DFT results

Compound & Symmetry & Theory & Result \\
\hline
WRbSbO₆ & Ima2 & r²SCAN + spin-orbit coupling & valence spin splitting 0.00 meV; conduction spin splitting 32 meV; conduction spin splitting coefficient α 0.26 eV Å \\
Ga₂AuRh₃ & P4/mmm & DFT-r2SCAN & absorption of a small sphere in water (400 to 700 nm) 17 μm²/μm³; absorption of a small sphere in water (700 to 1350 nm) 5.6 μm²/μm³ \\
LiSrTa2O6F & Imma & r²SCAN shifted to the HSE06 gap & onset of direct absorption at 1 per μm 5.66 eV; calculated onset above band gap 0.38 eV; onset of direct absorption at 10 per μm 5.84 eV; direct absorption at 589 nm 0.00 per μm; efficiency of an ideal solar cell 0.5 μm thick by direct absorption 0.0 % \\
La₈P₃S₅ & R-3m & r²SCAN+rVV10 & interband ε2 (0.5 eV) 5.7; interband ε2 (0.75 eV) 1.5; interband ε2 (1 eV) 0.58; interband ε2 (1.25 eV) 0.46; interband ε2 (1.5 eV) 0.43; interband ε2 (2 eV) 0.87 \\
Au₂YGe₂ & I4/mmm & DFT-r2SCAN & plasma frequency 5.05 eV; rms Fermi velocity 8.77 ×10⁵ m/s; resistivity times mean free path 17.3 ×10⁻¹⁶ Ω m²; lowest plasma frequency 4.93 eV; highest plasma frequency 5.28 eV; resistivity times mean free path along best axis 14.8 ×10⁻¹⁶ Ω m² \\
WZnBaF₇ & P2₁/c & r²SCAN+U & mean electron mass 0.54 electron masses \\
AuPd₆Sb₂ & C2/m & DFT-r2SCAN & mean Bader charge (Pd) -0.17 e; mean Bader charge (Au) -0.25 e; mean Bader charge (Sb) 0.63 e \\
GaHf₄Si & P4/mcc & DFT-r2SCAN & quadrupole coupling size (Ga) 29.4 MHz; highest NQR line (Ga) 14.7 MHz; field gradient Vzz (Si) 4.52 ×10²¹ V/m²; field gradient's asymmetry (Si) 0.00 \\
Ce2AuSi3 & P-6m2 & DFT-r2SCAN & nearest neighbours (Au–Si) 2.43 Å; nearest neighbours (Si–Si) 2.43 Å; nearest neighbours (Ce–Si) 3.18 Å \\
MnMgRbCl₅ & C2/c & r²SCAN+U+rVV10 & mean Bader charge (Rb) 0.87 e; mean Bader charge (Mg) 1.75 e; mean Bader charge (Mn) 1.42 e; mean Bader charge (Cl) -0.81 e \\
C₁₆H₁₇N & P2₁ & r²SCAN+rVV10 shifted to the HSE06 gap & onset of direct absorption at 1 per μm 5.04 eV; calculated onset above band gap 0.06 eV; onset of direct absorption at 10 per μm 5.27 eV; direct absorption at 589 nm 0.00 per μm; efficiency of an ideal solar cell 0.5 μm thick by direct absorption 0.0 % \\
NbV2Mo2 & R-3m & DFT-r2SCAN & wavelength (dip in reflectance) 410 nm; reflectance (dip in reflectance) 53 % \\
AuPd₄Ba₂Ge₃ & P-4m2 & DFT-r2SCAN & nearest neighbours (Pd–Ge) 2.54 Å; nearest neighbours (Pd–Au) 2.71 Å; nearest neighbours (Ba–Pd) 3.39 Å \\
SnIn₃K₃S₈ & R-3m & DFT-HSE06 & calculated least direct gap 2.50 eV; calculated band gap with spin-orbit coupling 2.34 eV; calculated least direct gap with spin-orbit coupling 2.48 eV \\
Zr₄Hf₃MgN₈ & R-3m & DFT-r2SCAN & electrons per atom (filled shells, Hf 5d) 2.3; band centre from the Fermi level (filled shells, Hf 5d) -4.89 eV; electrons per atom (filled shells, Zr 4d) 2.5; band centre from the Fermi level (filled shells, Zr 4d) -4.24 eV; electrons per atom (filled shells, N 2p) 4.2; band centre from the Fermi level (filled shells, N 2p) -5.26 eV \\
RbNa3Li12Si4O16 & I4/m & DFT-r2SCAN & r2SCAN gap without the coupling 5.59 eV \\
NiNb₂Si₂ & Immm & DFT-r2SCAN & calculated band gap 0.00 eV \\
SnIn₄Sr₅ & P4/mmm & DFT-r2SCAN & absorption of a small sphere in water (400 to 700 nm) 30 μm²/μm³; absorption of a small sphere in water (700 to 1350 nm) 6.1 μm²/μm³ \\
WFe4Ni & F-43m & DFT-r2SCAN & energy of formation 0.20 eV per atom \\
BiNaFr₂I₆ & Fm-3m & r²SCAN+rVV10 & volume 45.7 Å³ per atom \\
TcLi₅O₆ & C2/m & DFT-r2SCAN & nearest neighbours (Tc–O) 1.87 Å; nearest neighbours (Li–O) 2.03 Å \\
SnCu₂Na₂S₄ & C2/m & DFT-r2SCAN & nearest neighbours (Cu–S) 2.30 Å; nearest neighbours (Sn–S) 2.58 Å; nearest neighbours (Na–S) 2.86 Å \\
AuAgMg₃ & C2/m & DFT-r2SCAN & resistivity times mean free path along worst axis 12.3 ×10⁻¹⁶ Ω m² \\
Ir₃Sc₂Si₅ & Ibam & DFT-r2SCAN & electrons per atom (filled shells, Sc 3d) 1.9; band centre from the Fermi level (filled shells, Sc 3d) -2.27 eV; electrons per atom (filled shells, Ir 5d) 8.1; band centre from the Fermi level (filled shells, Ir 5d) -3.90 eV; electrons per atom (filled shells, Si 3p) 2.9; band centre from the Fermi level (filled shells, Si 3p) -4.50 eV \\